Computed values

Task: estimate the r2SCAN+rVV10 on rescaled PBEsol geometries result for cleavage through a sheet of Sn on Co sites in the (0001) plane of cobalt metal (Co) in P6_3/mmc, #194 (tin sheet concentration 4.78/nm², equivalent to 1 in every 4 primitive planar cells, neutral supercell, split at an interlayer distance of 1.98 Å) (remark: not checked against measurements).
Answer: change in the rigid work of separation per Sn atom (from the pure crystal's) -1.54 eV, peak traction (in rigid separation, estimated at PBEsol's peak opening) 27.4 GPa and relative change in the peak traction (from the pure crystal's, estimated at PBEsol's peak opening) -25.6 %

Q: What does PBEsol on rescaled r2SCAN geometries give for cleavage through a sheet of Sn on Cu sites in the (110) plane of copper (Cu) in Fm-3m, #225 (tin sheet concentration 2.77/nm², equivalent to 1 in every 4 primitive planar cells, neutral supercell, split at an interlayer distance of 1.26 Å) (remark: not checked against measurements)?
A: The change in the rigid work of separation per Sn atom (from the pure crystal's) is -1.30 eV, the peak traction (in rigid separation, estimated at r2SCAN's peak opening) is 20.2 GPa and the relative change in the peak traction (from the pure crystal's, estimated at r2SCAN's peak opening) is -16.1 %.